* trigonal W2Ta2S5Te3 [P3m1, #156]: r²SCAN+rVV10 DOS near E_F (about ±0.4 eV) 0.429 states/eV per atom
* trigonal ordered PbGe0.25Si1.75 [P3m1, #156], at 2 GPa: WC (remark: doubtful: the cell's symmetry or starting geometry may have kept it from a lower structure) DOS near E_F (about ±0.4 eV) 0.418 states/eV per atom
* triclinic Zn2Pb2SbPAs2 [P1, #1]: r2SCAN DOS near E_F (about ±0.4 eV) 0.109 states/eV per atom
* orthorhombic Ru3Pd3Al5Sn [Cmm2, #35], +0.5% biaxial strain in the (001) plane: r2SCAN DOS near E_F (about ±0.4 eV) 0.223 states/eV per atom, elastic strain energy 0.738 meV per atom, average in-plane stress (σ_xx + σ_yy)/2 (tensile > 0) 1.682 GPa
* tetragonal MgMnCu4Zn2 [P4/mmm, #123], -3% biaxial strain in the (100) plane: r2SCAN DOS near E_F (about ±0.4 eV) 0.305 states/eV per atom, maximum site-projected spin moment 3.871 μB
* CrPd9Au2 [I4/mmm]: r2SCAN DOS near E_F (about ±0.4 eV) 1.183 states/eV per atom, spin polarisation of the electronic states near the Fermi level 21.88 %, maximum site-projected spin moment 3.473 μB
* rhombohedral Cu2Cr3SbS8 [R-3m, #166]: r²SCAN+rVV10 DOS near E_F (about ±0.4 eV) 0.256 states/eV per atom, spin polarisation of the electronic states near the Fermi level 28.98 %, maximum site-projected spin moment 2.847 μB
* orthorhombic arsenic monoxide (AsO) [Cmc21, #36], at 4.5 GPa: r²SCAN+D3(BJ) DOS near E_F (about ±0.4 eV) 0.217 states/eV per atom
* NiBi2O6 [P42/mnm], no spin: PBEsol DOS near E_F (about ±0.4 eV) 0.440 states/eV per atom, energy with respect to the ferromagnetically initialized state 11.93 meV per Ni atom
* Fe3SnS2 [P63/mmc]: r²SCAN+rVV10 DOS near E_F (about ±0.4 eV) 0.653 states/eV per atom, spin polarisation of the electronic states near the Fermi level -67.33 %, maximum site-projected spin moment 3.183 μB, μ_orb of the most magnetic element 0.061 μB
* monoclinic Pd2AlGe [P21/c, #14], on the lattice of Pd2AlSn: HISS+SOC DOS near E_F (about ±0.4 eV) 0.248 states/eV per atom
* rhombohedral Pb3Si13 [R3m, #160], at 4 GPa: r2SCAN DOS near E_F (about ±0.4 eV) 0.132 states/eV per atom